Q: What does GAM give for Ti2PtSi2 (P4/mbm, no. 127)?
A: The DOS within ~0.4 eV of EF is 0.582 states/eV per atom.

Q: What does HISS+SOC give for a sheet of HfZr3Se8 (R-3m) (1 layer)?
A: The valence band maximum below the vacuum level is 6.30 eV.

Task: estimate the DFT (r2SCAN) result for MnPbTeO6 (P312, no. 149) (remark: not the ground state).
Answer: hole effective mass (harmonic mean over directions) 0.579 m₀ and maximum spin magnetic moment on a single atom 2.629 Bohr magnetons

Q: What does DFT (PBEsol) give for a (0001) slab of MoPt3Pd3 (P63/m, no. 176) (film thickness 11.2 Å)?
A: The DOS within ~0.2 eV of EF is 0.867 states/eV per atom.

Q: What does hybrid DFT (HSE06) give for Ga substituting for Al (site 2 of 2) in La9Al3N2 (P-3m1) (1 in 6)?
A: The DOS within ~0.4 eV of EF is 0.603 states/eV per atom.

Q: What does r2SCAN+SOC give for the (001) surface of RuBiAs (P21/c) (9.0 Å film) (remark: doubtful: it includes the strain energy of another functional's geometry)?
A: The surface formation energy is 0.96 J/m^2.

Task: estimate the MACE-MPA-0 (machine-learned potential) result for a (100) slab of Gd2B3C2 (Cmmm, no. 65) (film thickness 8.5 Å).
Answer: surface formation energy 1.51 J/m^2

Task: estimate the r2SCAN+rVV10 result for a (100) slab of Ca4ZnO5 (I4, no. 79) (film thickness 11.0 Å).
Answer: electron affinity (EA) 1.32 eV

Q: What does PBEsol+DMFT give for MnFeCoNi (P3m1, no. 156)?
A: The largest lasting magnetic moment of any d shell in the paramagnetic regime is 0.468 Bohr magnetons, the instantaneous d-shell moment (maximum over sites) is 2.101 Bohr magnetons and the m*/m_band is 1.674.

Q: What does DFT (r2SCAN) give for Ge substituting for C in RuCo2AlC (P4/mmm) (16.7% Ge)?
A: The DOS within ~0.4 eV of EF is 0.481 states/eV per atom, the spin polarisation of the electronic states near the Fermi level is -19.02 %, the total spin moment per cell is 9.594 Bohr magnetons and the maximum spin magnetic moment on a single atom is 1.272 Bohr magnetons.

Q: What does DFT (r2SCAN) give for SrMgGaGe2 (I-4m2, no. 119)?
A: The lattice parameter a is 4.326 Å and the lattice constant c is 11.96 Å.

Task: estimate the DFT (PBEsol) result for BaAgAl3 (I4mm).
Answer: DOS within ~0.4 eV of EF 0.461 states/eV per atom

Q: What does rVV10 give for a sheet of Ta3WSe8 (Cm, no. 8) (2 ML)?
A: The DOS within ~0.2 eV of EF is 0.513 states/eV per atom.

Q: What does DFT (r2SCAN) give for a Ga_Cd center (next to 3 S and 1 Se) in Cd2Zn3SSe4 (R3m, no. 160) (site fraction 1/8) (remark: doubtful)?
A: The substitution energy E_sub is 1.28 eV.

Q: What does DFT (r2SCAN) give for an In_Cu center in Pt7Cu (Fm-3m, no. 225) (site fraction 1/4)?
A: The DOS within ~0.4 eV of EF is 1.051 states/eV per atom.

Task: estimate the DFT (r2SCAN) result for a Re_Au center in α-TiAu (site fraction 1/16).
Answer: substitution energy E_sub 1.73 eV

Q: What does PET-OMAD-S (machine-learned potential) give for CuTa2Sb3 (P-4m2)?
A: The atomic volume is 19.2 Å³ per atom.

Task: estimate the DFT (PBEsol) result for B substituting for S (site 2 of 2) in Y4CSeS2 (P2/m) (1 in 8).
Answer: substitution energy E_sub 5.06 eV

Task: estimate the r2SCAN+D3(BJ)-ATM result for Mo2S3Te (C2/m, no. 12).
Answer: formation energy -0.85 eV atom⁻¹

Q: What does DFT (r2SCAN) give for a (100) slab of CaMnRhP2 (I-4m2, no. 119) (film thickness 3.9 Å)?
A: The valence band maximum below the vacuum level is 3.39 eV.

Task: estimate the hybrid DFT (HSE06) result for a neutral N interstitial in La6RhSb2 (P31m) (27-atom cell).
Answer: DOS within ~0.4 eV of EF 0.828 states/eV per atom

Task: estimate the vdW-DF2 result for Pt3ZnPbSb (Amm2, no. 38).
Answer: calculated VBM–CBM gap 0.00 eV

Task: estimate the hybrid DFT (HSE06) result for a S_N center (next to 3 Mo and 3 V) in TiVMo2N4 (P-6m2, no. 187) (site fraction 1/16) (remark: doubtful: it includes the strain energy of another functional's geometry).
Answer: substitution energy E_sub 1.62 eV

Q: What does HISS give for a (010) slab of FeCo5Al6 (Cmmm, no. 65) (film thickness 18.0 Å)?
A: The DOS within ~0.2 eV of EF is 0.169 states/eV per atom.

Task: estimate the HISS+SOC result for a (110) slab of CsRb4Br5 (I4/mmm, no. 139) (film thickness 13.9 Å).
Answer: calculated VBM–CBM gap 5.61 eV

Q: What does hybrid DFT (HSE06) give for an Al_Si center (site 4 of 5) in SnSi9 (Cm, no. 8) (site fraction 1/45)?
A: The calculated largest energy gap near the Fermi level is 0.425 eV and the calculated energy gap between occupied and unoccupied states is 0.000 eV.

Task: estimate the DFT (r2SCAN) result for a (010) slab of Nb2Te3 (P21/m, no. 11) (film thickness 8.9 Å).
Answer: DOS within ~0.2 eV of EF 0.498 states/eV per atom

Task: estimate the HISS+SOC result for CsRb4I5 (Immm, no. 71).
Answer: calculated VBM–CBM gap 4.82 eV

Q: What does hybrid DFT (HSE06) give for Rb2MoCl4Br2 (I4/mmm, no. 139)?
A: The formation energy is -1.50 eV atom⁻¹.

Q: What does BLYP give for the (110) surface of K2RuBr6 (C2/m) (11.7 Å film)?
A: The net spin moment is 0.22 μ_B/atom.

Task: estimate the DFT (r2SCAN) result for a neutral Si vacancy in Fe5Al4Si (P4/mmm) (40-atom cell, from the pure elements) (remark: doubtful: it includes the strain energy of another functional's geometry).
Answer: E_form 2.98 eV

Task: estimate the hybrid DFT (HSE06) result for the (001) surface of BaLa2SnO6 (P21/c) (17.4 Å film).
Answer: calculated VBM–CBM gap 3.80 eV